Computed values

1. MgMn2P2 (P-3m1): HSE (remark: doubtful) formation energy per atom -0.53 eV/atom
2. MgCdGe2P4 (I-4): PET-MAD-S 1.6 (machine-learned potential) formation energy per atom -0.28 eV/atom
3. TiTaB2 (Amm2): OFR2 formation energy per atom -0.88 eV/atom
4. TaPd2P2 (P-3m1): r2SCAN+rVV10 formation energy per atom -0.50 eV/atom
5. PdAl4Si (R-3m): DFT-LDA (remark: doubtful: it includes the strain energy of another functional's geometry) formation energy per atom -0.33 eV/atom
6. FrRbNa2OBr2 (I4mm): DFT-LDA formation energy per atom -1.65 eV/atom
7. CaBe2PAs (I4mm): rSCAN (remark: doubtful: it includes the strain energy of another functional's geometry) formation energy per atom -0.74 eV/atom
8. Fr4BiAsP4 (Fmm2): GGA-PBEsol formation energy per atom -0.33 eV/atom